Calculated properties

Within PBE0-D3(BJ)//ωB97X-D3(BJ), the gas-phase silylation Co(acac)2 + SiH4 → Co(SiH3)(acac) + Hacac (Hacac: acetylacetone (enol), acac: acetylacetonate) (remark: not checked against measurements) is found to have an enthalpy of reaction at 298 K of 160.1 kJ mol⁻¹.